Calculated properties

Cu$_{2}$O(100) model of Cu native oxide with 5.6 bridging OH nm⁻² compared with amorphous SiO$_{2}$ with 4.1 OH nm⁻², initial uptake of tricarbonyl(trimethylenemethane)ruthenium after the inhibitor aniline (100 Pa; a full layer wherever it stays), precursor partial pressure 10 Pa by transition-state theory on optB88-vdW//r2SCAN+rVV10 (no better than guessing on published processes) (remark: r2SCAN+rVV10 missed its lab check on sticking probabilities; first steps on ideal surfaces, not a film's selectivity; one patch of a glass that a learned potential made; the reference surface relaxed to a lower form; the slab has a lower form; this approach missed its lab check on selectivity; uptake on oxidised Cu may be too low) → log10 of the uptake rate on oxidised Cu over that on SiO2 (150 °C) -43.4